{"compound": "VWO4", "space_group": "I41md", "method": "DFT (r2SCAN)", "volume per atom [A^3/atom]": 10.5}